Calculated properties

Task: estimate the PBEsol result for Ba3InO in #221.
Answer: volume 32 Å^3/atom

Q: What does PBEsol give for MgSe in #136 (+0.8% biaxial strain in the (100) plane)?
A: The volume is 27 Å^3/atom.